Computed values

r²SCAN+rVV10//rev-vdW-DF2 gives the elementary step HCN* + * → CH* + N* on Ru(0001) (remark: not checked against measurements) a Δ_rE for separately adsorbed species of -1.22 eV.